Simulation summary

compound; symmetry; system; functional; specific surface energy [J/m2]
hafnium tungsten nitride (HfWN₂); P-6m2; (11-20) surface, 8.9 Å film; PBE; 1.64
ordered W₀.₅Mo₀.₅N(11-20) slab; P3m1; 8.8 Å film; PET-MAD-S 1.6 (machine-learned potential); 1.36